According to MACE-MPA-0 (machine-learned potential), CsLuO2 (cesium lutetium oxide) in P6_3/mmc (remark: without LO-TO splitting) has a highest zone-center phonon frequency of 489 cm-1. At the MACE-MPA-0 (machine-learned potential) level, the Mg-Y-Mn compound Mg3Y2Mn in P4/mmm shows a bulk modulus of 39 GPa.